Computed values

r2SCAN predicts that the Fe5C2(001) surface (C2/c) (9.7 Å film) has a density of states within about 0.2 eV of the Fermi energy of 0.484 states/eV per atom, a DOS spin polarization near E_F of -33.34 % and a largest local spin magnetic moment μ_spin of 2.926 Bohr magnetons.
r2SCAN gives the Ca2MnBiO6(010) surface (C2/m) (11.1 Å film) (remark: not the ground state) an average nearest-neighbor distance of 2.000 angstrom, a distance between the top and bottom atomic planes of the slab of 10.34 angstrom and a smallest interatomic separation of 1.680 angstrom.
r2SCAN predicts that the AuAlS2(010) surface (P2/c) (14.1 Å film) has an average nearest-neighbor distance of 2.295 angstrom, a distance between the top and bottom atomic planes of the slab of 15.11 angstrom and a smallest interatomic separation of 2.266 angstrom.
EV93 gives RhNiCuGa (F-43m) a density of states within about 0.2 eV of the Fermi energy of 0.360 states/eV per atom and a Fermi-surface average of v_F of 4.896 10⁵ m/s.
r²SCAN+D3(BJ) gives a neutral Te vacancy (site 2 of 2) in Sr4Te3 (R-3m) (28-atom cell, Sr-rich) a formation enthalpy of 0.59 eV.
PBEsol+SOC predicts that the (100) surface of NpAs2 (P4/nmm) (5.9 Å film) has a total magnetic moment per atom of 0.81 Bohr magnetons per atom.
HSE06 gives Al substituting for Fe in Na2FeSe2 (Ibam) (1 in 6) (remark: not the ground state) a calculated widest band gap in the vicinity of the Fermi level of 1.579 eV, a calculated energy separation between the highest filled and lowest empty states of 1.579 eV, a net spin magnetization integrated over the cell of 19 Bohr magnetons and a largest local spin magnetic moment μ_spin of 3.447 Bohr magnetons.
PBEsol+SOC gives the (100) surface of UBC (Cmcm) (5.4 Å film) a density of states within about 0.2 eV of the Fermi energy of 1.682 states/eV per atom.